Computed values

Calculations on tricarbonyl(trimethylenemethane)ruthenium adsorbed on a full inhibitor layer of trimethoxy(propyl)silane (bound by Si(nPr)(OMe)3 + H* → SiC5H13O2* + CH4O; 2.8 per nm²) on amorphous SiO2 with 4.1 OH per nm² (1.45 nm² cell) with transition-state theory on optB88-vdW//r²SCAN+rVV10 (remark: not checked against measurements; one patch of a glass that a learned potential made; the slab has a lower form; with estimated vibrations) yield a common logarithm of k_des in s⁻¹ for the molecularly adsorbed species leaving intact at 150 °C of 11.5 and a common logarithm of k_des in s⁻¹ for the molecularly adsorbed species leaving intact at 250 °C of 12.7.
Calculations on HfI4 adsorbed on a full inhibitor layer of bis(dimethylamino)dimethylsilane (bound by SiMe2(NMe2)2 → SiC4H12N* + C2H6N*; 1.3 per nm²) on pristine W(110) (surface cell area 1.48 nm²) with transition-state theory on r²SCAN+rVV10 (remark: not checked against measurements; it binds more strongly between the inhibitors; with estimated vibrations) yield a common logarithm of k_des in s⁻¹ for the molecularly adsorbed species leaving intact at 150 °C of 12.2.
With transition-state theory on optB88-vdW//r²SCAN+rVV10, we obtain for (tert-butyl)phosphine adsorbed on Si(110), with one H on each top Si atom (1.25 nm² cell) (remark: not checked against measurements) a common logarithm of k_des in s⁻¹ for the molecularly adsorbed species leaving intact at 150 °C of 12.2 and a common logarithm of k_des in s⁻¹ for the molecularly adsorbed species leaving intact at 250 °C of 12.9.
Calculations on H2 adsorbed on β-Si3N4(0001) with 6.0 OH and 6.0 NH per nm², carrying the product of O-H* + MoO2(acac)2 → O-MoO2(acac)* + Hacac (surface cell area 1.50 nm²) with transition-state theory on ωB97M-V//r²SCAN+rVV10 (remark: not checked against measurements; the slab has a lower form) yield a common logarithm of k_des in s⁻¹ for the molecularly adsorbed species leaving intact at 150 °C of 12.7, a common logarithm of k_des in s⁻¹ for the molecularly adsorbed species leaving intact at 250 °C of 12.6, a common logarithm of k_des in s⁻¹ for the molecularly adsorbed species leaving intact at 350 °C of 12.5 and a common logarithm of k_des in s⁻¹ for the molecularly adsorbed species leaving intact at 450 °C of 12.4.
With transition-state theory on optB88-vdW//r²SCAN+rVV10, we obtain for tricarbonyl(trimethylenemethane)ruthenium adsorbed on a full inhibitor layer of aniline (bound by aniline + OH* → C6H6N* + H2O; 4.5 per nm²) on amorphous Al2O3 surface bearing 7.2 OH groups per nm² (surface cell area 1.11 nm²) (remark: not checked against measurements; one patch of a glass that a learned potential made; the slab has a lower form; with estimated vibrations) a common logarithm of k_des in s⁻¹ for the molecularly adsorbed species leaving intact at 150 °C of 11.5 and a common logarithm of k_des in s⁻¹ for the molecularly adsorbed species leaving intact at 250 °C of 12.7.
With transition-state theory on optB88-vdW//r²SCAN+rVV10, we obtain for tetrakis(dimethylamido)hafnium adsorbed on a full inhibitor layer of trimethoxy(propyl)silane (bound by Si(nPr)(OMe)3 → SiC5H13O2* + CH3O*; 1.7 per nm²) on clean TiN(100) (surface cell area 1.78 nm²) (remark: not checked against measurements; its electronic state is in doubt; with estimated vibrations) a common logarithm of k_des in s⁻¹ for the molecularly adsorbed species leaving intact at 150 °C of 10.0, a common logarithm of k_des in s⁻¹ for the molecularly adsorbed species leaving intact at 250 °C of 11.8 and a common logarithm of k_des in s⁻¹ for the molecularly adsorbed species leaving intact at 350 °C of 12.9.
With transition-state theory on HSE06-D3(BJ)//r²SCAN+rVV10, we obtain for tricarbonyl(trimethylenemethane)ruthenium adsorbed on 4H-SiC(0001), with one OH on each top Si atom (0.98 nm² cell) (remark: not checked against measurements; on the hexagonally stacked one of this polytype's two terraces) a common logarithm of k_des in s⁻¹ for the molecularly adsorbed species leaving intact at 150 °C of 12.3.
Calculations on Si2H6 adsorbed on Cl/Si0.5Ge0.5(100)-(2×1) (two Cl per dimer, one on each atom) (surface cell area 1.22 nm²) with transition-state theory on HSE06-D3(BJ)//r²SCAN+rVV10 (remark: not checked against measurements; a lower, reacted state exists; one random arrangement of the alloy) yield a common logarithm of k_des in s⁻¹ for the molecularly adsorbed species leaving intact at 150 °C of 12.3 and a common logarithm of k_des in s⁻¹ for the molecularly adsorbed species leaving intact at 250 °C of 12.8.
Calculations on H2 adsorbed on amorphous Ta2O5 (4.7 OH per nm²) that has undergone O-H* + MoO2Cl2 → O-MoO2Cl* + HCl (surface cell area 1.27 nm²) with transition-state theory on optB88-vdW//r²SCAN+rVV10 (remark: not checked against measurements; one patch of a glass that a learned potential made; the precursor's own reaction is doubtful; the reference surface relaxed to a lower form; the slab has a lower form) yield a common logarithm of k_des in s⁻¹ for the molecularly adsorbed species leaving intact at 250 °C of 13.0, a common logarithm of k_des in s⁻¹ for the molecularly adsorbed species leaving intact at 350 °C of 13.0 and a common logarithm of k_des in s⁻¹ for the molecularly adsorbed species leaving intact at 450 °C of 12.9.
Calculations on tetrakis(dimethylamido)hafnium adsorbed on a full inhibitor layer of pivalic acid (bound by tBuCOOH → C5H9O2* + ½ H2; 3.4 per nm²), less one molecule per cell, on pristine Cu(111) (surface cell area 1.48 nm²) with transition-state theory on rev-vdW-DF2//r²SCAN+rVV10 (remark: not checked against measurements; the inhibitors move aside, over an unknown barrier; with estimated vibrations) yield a common logarithm of k_des in s⁻¹ for the molecularly adsorbed species leaving intact at 150 °C of 12.6.
Calculations on (1-ethyl-1,4-cyclohexadiene)(ethylbenzene)ruthenium adsorbed on a full inhibitor layer of acetic acid (bound by AcOH → C2H3O2* + ½ H2; 7.6 per nm²), less one molecule per cell, on pristine Ru(0001) (surface cell area 1.57 nm²) with transition-state theory on optB88-vdW//r²SCAN+rVV10 (remark: not checked against measurements; with estimated vibrations) yield a common logarithm of k_des in s⁻¹ for the molecularly adsorbed species leaving intact at 150 °C of 10.9 and a common logarithm of k_des in s⁻¹ for the molecularly adsorbed species leaving intact at 250 °C of 12.5.
Calculations on tetrakis(dimethylamido)hafnium adsorbed on a full inhibitor layer of butylamine (bound by BuNH2 + OH* → C4H10N* + H2O; 4.2 per nm²) on amorphous HfO2 surface bearing 6.7 OH groups per nm² (surface cell area 1.19 nm²) with transition-state theory on optB88-vdW//r²SCAN+rVV10 (remark: not checked against measurements; one patch of a glass that a learned potential made; with estimated vibrations) yield a common logarithm of k_des in s⁻¹ for the molecularly adsorbed species leaving intact at 150 °C of 8.2, a common logarithm of k_des in s⁻¹ for the molecularly adsorbed species leaving intact at 250 °C of 10.3 and a common logarithm of k_des in s⁻¹ for the molecularly adsorbed species leaving intact at 350 °C of 11.7.
With transition-state theory on rev-vdW-DF2//r²SCAN+rVV10, we obtain for Mo(CO)6 adsorbed on a full inhibitor layer of trimethoxy(phenyl)silane (bound by SiPh(OMe)3 → SiC9H13O3* + ½ H2; 1.3 per nm²) on pristine Mo(110) (surface cell area 1.54 nm²) (remark: not checked against measurements; with estimated vibrations) a common logarithm of k_des in s⁻¹ for the molecularly adsorbed species leaving intact at 150 °C of 12.1.